DFT results

Within harmonic transition-state theory on r²SCAN+rVV10//rev-vdW-DF2, the reaction Ru(EtCp)(dmpd)* → Ru(dmpd)* + (EtCp)* on Ru(10-15) precovered with 5.9 O per nm² (1.69 nm² cell, dmpd: 2,4-dimethylpentadienyl) (remark: the same calculation in rev-vdW-DF2 missed its lab check on clean surfaces' barriers; the layer rearranges into a higher form than its reference, and a lower one may exist; the barrier may be far too high, as the path may not begin at the reactant's lowest pose; the search may have missed a lower arrangement of the layer; may be too fast, as any rise to the separated fragments isn't counted) is found to have a lg(k_fwd/s⁻¹) at 200 °C of -13.3, a lg(k_fwd/s⁻¹) at 300 °C of -8.6 and a lg(k_fwd/s⁻¹) at 400 °C of -5.2.
Within harmonic transition-state theory on optB88-vdW//rev-vdW-DF2, the reaction Rh(C2H4)2(Cp)* → Rh(C2H4)(Cp)* + C2H4* on Rh(211) precovered with 11.2 H per nm² (A = 1.78 nm²) (remark: the same calculation in rev-vdW-DF2 missed its lab check on clean surfaces' barriers; an adsorbate's ring lies on the surface, and has nearly left its metal; an adsorbed state may be short-lived; may be too fast, as any rise to the separated fragments isn't counted; further bonds break past the saddle) is found to have a lg(k_fwd/s⁻¹) at 200 °C of 12.8, a lg(k_fwd/s⁻¹) at 300 °C of 12.8 and a lg(k_fwd/s⁻¹) at 400 °C of 12.8.
Within harmonic transition-state theory on optB88-vdW//rev-vdW-DF2, the reaction Al(EtCp)(CH3)2* → Al(CH3)2* + (EtCp)* on Al-terminated NiAl(100) (remark: the same calculation in rev-vdW-DF2 missed its lab check on barriers; an adsorbate's ring lies on the surface, and has nearly left its metal; no saddle, as the path falls straight to the products) is found to have a lg(k_fwd/s⁻¹) at 200 °C of 12.1, a lg(k_fwd/s⁻¹) at 300 °C of 12.5 and a lg(k_fwd/s⁻¹) at 400 °C of 12.7.
the reaction MoO2(acac)2* → MoO(acac)2* + O* on Mo(110) precovered with 4.6 NH per nm² (1.75 nm² cell, acac: acetylacetonate) was studied in harmonic transition-state theory on RPBE//rev-vdW-DF2 (remark: the barrier may be too high, as the path starts above the reactants' lowest state; the layer rearranges into a higher form than its reference, and a lower one may exist; may be too fast, as any rise to the separated fragments isn't counted), where its lg(k_fwd/s⁻¹) at 200 °C equals 7.7, its lg(k_fwd/s⁻¹) at 300 °C equals 8.7, its lg(k_fwd/s⁻¹) at 400 °C equals 9.4 and its base-10 logarithm of the reaction probability per incident gas molecule at 300 °C, if not blocked by the layer equals 0.0.
Within harmonic transition-state theory on optB88-vdW//rev-vdW-DF2, the reaction Me-amd* → CH3CNCH3* + CH3N* on Al/Cu-terminated η2-CuAl(001) (axes b < c < a) (Me-amd: N,N'-dimethylacetamidinate) (remark: the same calculation in rev-vdW-DF2 missed its lab check on barriers; a much lower path may exist) is found to have a lg(k_fwd/s⁻¹) at 200 °C of 0.7, a lg(k_fwd/s⁻¹) at 300 °C of 2.8, a lg(k_fwd/s⁻¹) at 400 °C of 4.3 and a log10(k_rev/s⁻¹) at 300 °C, per site at unit coverages of 3.7.
Within harmonic transition-state theory on optB88-vdW//rev-vdW-DF2, the reaction Ir(CH2CHCHCH2)(Cp)* → Ir(CH2CHCCH2)(Cp)* + H* on Ir(211) precovered with 5.5 H per nm² (A = 1.82 nm²) (remark: the same calculation in rev-vdW-DF2 missed its lab check on clean surfaces' barriers; may be too fast, as any rise to the separated fragments isn't counted) is found to have a lg(k_fwd/s⁻¹) at 200 °C of 4.6, a lg(k_fwd/s⁻¹) at 300 °C of 6.1, a lg(k_fwd/s⁻¹) at 400 °C of 7.2 and a base-10 logarithm of the reaction probability per incident gas molecule at 300 °C, if not blocked by the layer of 0.0.
the reaction SiF2N(CH3)2* → SiFN(CH3)2* + F* on Co/Si-terminated CoSi2(110) was studied in harmonic transition-state theory on rev-vdW-DF2 (remark: this method missed its lab check on barriers), where its lg(k_fwd/s⁻¹) at 200 °C equals 6.6, its lg(k_fwd/s⁻¹) at 300 °C equals 7.8 and its lg(k_fwd/s⁻¹) at 400 °C equals 8.6.
Within harmonic transition-state theory on RPBE//rev-vdW-DF2, CH3NCH2* → CH3NCH* + H* on the Sc/Si-terminated ScSi(010) surface (lattice constants c < a < b) is found to have a lg(k_fwd/s⁻¹) at 200 °C of 6.0, a lg(k_fwd/s⁻¹) at 300 °C of 7.3, a lg(k_fwd/s⁻¹) at 400 °C of 8.2, a log10(k_rev/s⁻¹) at 300 °C, per site at unit coverages of 8.9 and a log10 of the reactive sticking probability at 300 °C of -0.4.
Within harmonic transition-state theory on RPBE//rev-vdW-DF2, Zr(C2H5)Cl3* splitting into ZrCl3* and C2H5* on the (110) facet of D0₂₃-ZrAl3, Al-terminated is found to have a lg(k_fwd/s⁻¹) at 200 °C of 9.7, a lg(k_fwd/s⁻¹) at 300 °C of 10.5, a lg(k_fwd/s⁻¹) at 400 °C of 11.1 and a log10(k_rev/s⁻¹) at 300 °C, per site at unit coverages of 10.4.
Within harmonic transition-state theory on optB88-vdW//rev-vdW-DF2, the reaction Ta(NH2)(Cp)* + H* → Ta(NH2)* + CpH* on N-terminated ε-TaN(10-11) (remark: the same calculation in rev-vdW-DF2 missed its lab check on barriers; the surface itself rearranges; a much lower path may exist; the path's real top is probably higher; only an estimate, as no saddle converged) is found to have a log10(k_f/s⁻¹) at 200 °C, per site at unit coverages of -20.9, a log10(k_f/s⁻¹) at 300 °C, per site at unit coverages of -14.9, a log10(k_f/s⁻¹) at 400 °C, per site at unit coverages of -10.7 and a log10(k_rev/s⁻¹) at 300 °C, per site at unit coverages of -1.5.
the reaction HMe-amd* → Me-amd* + H* on Al/Cu-terminated θ-CuAl2(101) (HMe-amd: N,N'-dimethylacetamidine, Me-amd: N,N'-dimethylacetamidinate) was studied in harmonic transition-state theory on RPBE//rev-vdW-DF2, where its lg(k_fwd/s⁻¹) at 200 °C equals 3.3, its lg(k_fwd/s⁻¹) at 300 °C equals 4.8, its lg(k_fwd/s⁻¹) at 400 °C equals 5.9, its log10(k_rev/s⁻¹) at 300 °C, per site at unit coverages equals 1.6 and its log10 of the reactive sticking probability at 300 °C equals -9.2.
Within harmonic transition-state theory on RPBE//rev-vdW-DF2, the reaction Mo(C6H6)2* → Mo(cyclo[CCHCHCHCHCH])(C6H6)* + H* on Si-terminated tetragonal MoSi2(112) precovered with 19.4 Mo per nm² (1.65 nm² cell) (remark: the surface itself rearranges; an adsorbed state may be short-lived; the barrier may be far too high, as the path may not begin at the reactant's lowest pose; may be too fast, as any rise to the separated fragments isn't counted) is found to have a lg(k_fwd/s⁻¹) at 200 °C of -2.2, a lg(k_fwd/s⁻¹) at 300 °C of 0.5 and a lg(k_fwd/s⁻¹) at 400 °C of 2.5.